At the MACE-MPA-0 (machine-learned potential) level, CuZnO2 (P4/nmm, #129) shows a volume per atom of 13.0 Å³/atom.